Computed values

Task: estimate the PET-MAD-S 1.6 (machine-learned potential) result for monoclinic Ca-Cu-Au-Ga compound Ca4Cu3AuGa2 (Cm) (+2% biaxial strain parallel to (001)).
Answer: lowest optical phonon at the zone centre (negative if imaginary) 54.74 cm⁻¹

Q: What does HSE06 hybrid DFT give for trigonal As1 Mo1 O6 Sr1 (P312)?
A: The lowest optical phonon at the zone centre (negative if imaginary) is 112.1 cm⁻¹.

Q: What does PET-MAD-S 1.6+D3(BJ) (machine-learned potential) give for triclinic Ag1 Au1 Br2 Cl2 (P-1) (-1.5% biaxial strain parallel to (001))?
A: The lowest optical phonon at the zone centre (negative if imaginary) is 28.13 cm⁻¹.

Task: estimate the r2SCAN meta-GGA result for trigonal C1 La1 N2 O2 Y1 (P3m1).
Answer: lowest optical phonon at the zone centre (negative if imaginary) 104.5 cm⁻¹, mean electronic relative permittivity 3.903, long-wavelength refractive index (mean over directions) 1.976 and birefringence (extraordinary less ordinary index) 0.289

Task: estimate the MACE-MPA-0 (machine-learned potential) result for tetragonal niobium nickel aluminum germanide (Nb2Ni4Al3Ge3) (I4/mmm) (pressure: 20 GPa).
Answer: lowest optical phonon at the zone centre (negative if imaginary) 104.4 cm⁻¹

Task: estimate the MACE-MPA-0 (machine-learned potential) result for Heusler FeCo2Ge (Fm-3m) (uniaxial strain ε = -0.8% along [111]).
Answer: lowest optical phonon at the zone centre (negative if imaginary) 190.7 cm⁻¹

Task: estimate the PET-OMat-S (machine-learned potential) result for rhombohedral Cd4 Hg1 S1 Se4 (R3m).
Answer: lowest optical phonon at the zone centre (negative if imaginary) 20.86 cm⁻¹

Q: What does DFT (PBEsol) give for orthorhombic Au2 Hg1 S2 Se2 Si1 (Fmm2)?
A: The lowest optical phonon at the zone centre (negative if imaginary) is -27.93 cm⁻¹.

Task: estimate the r2SCAN meta-GGA result for Ba2Mn3As2O2 (I-4m2).
Answer: lowest optical phonon at the zone centre (negative if imaginary) 72.71 cm⁻¹

Q: What does HSE06 hybrid DFT give for K2TlCl3 (Immm) (+1.5% biaxial strain in the (100) plane, other dimensions held)?
A: The lowest optical phonon at the zone centre (negative if imaginary) is 38.60 cm⁻¹.

Q: What does HSE06 hybrid DFT give for trigonal palladium platinum silver sulfide (Pd3PtAg2S6) (P-3m1)?
A: The lowest optical phonon at the zone centre (negative if imaginary) is 40.13 cm⁻¹.

Task: estimate the DFT (PBEsol) result for orthorhombic As1 Bi3 Ga2 In2 (Pmm2) (remark: metallic, and in good metals electrons carry most of the heat; the lattice part leaves out scattering by electrons, so may be too high).
Answer: lowest optical phonon at the zone centre (negative if imaginary) 21.70 cm⁻¹, mean lattice thermal conductivity at 300 K 2.709 W/(m K) and mean lattice thermal conductivity at 300 K with a single isotope of each element 2.713 W/(m K)

Q: What does DFT (PBEsol) give for trigonal Al2 Bi3 In2 P1 (P3m1)?
A: The lowest optical phonon at the zone centre (negative if imaginary) is 19.12 cm⁻¹.

Q: What does r2SCAN meta-GGA give for CaAs3 (C2/m)?
A: The lowest optical phonon at the zone centre (negative if imaginary) is 37.24 cm⁻¹.

Q: What does DFT (PBEsol) give for GaAl4N2As3 (R3m) (+1.5% biaxial strain in the (0001) plane)?
A: The lowest optical phonon at the zone centre (negative if imaginary) is 46.99 cm⁻¹.

Q: What does PET-OMAD-S (machine-learned potential) give for orthorhombic ordered GeSe1.5S0.5 (Fmm2)?
A: The lowest optical phonon at the zone centre (negative if imaginary) is -104.6 cm⁻¹.